Computed values

| compound | symmetry | case | method | result |
|---|---|---|---|---|
| Sr₂Sc₃InO₈ | #8 | - | B3LYP | lowest optical phonon at the zone centre (negative if imaginary) 78.15 cm⁻¹ |
| Mg₃Sn₃S₄Se₂ | #156 | - | DFT (r2SCAN) | energy of formation -0.96 eV per atom |
| NbRu₂Mn | #225 | - | DFT (r2SCAN) | net moment 1.05 μB per atom |
| InAu₂Bi | #6 | - | DFT-PBEsol | energy of formation -0.12 eV per atom |
| TaSi₅C₆ | #156 | - | DFT-PBEsol | volume 11.0 Å³ per atom |
| ordered Hf₀.₅Zr₀.₅Pt₂Ni | #139 | - | AM05 | volume 14.8 Å³ per atom |
| TaCrN | #129 | cell parameters taken from ZrCrN | hybrid DFT (HSE06) | lowest optical phonon at the zone centre (negative if imaginary) 98.98 cm⁻¹ |
| ordered Sr₀.₅Ca₀.₅Se₂ | #13 | - | hybrid DFT (HSE06) | mean distance from the Se site to its first shell of neighbours 2.413 Å |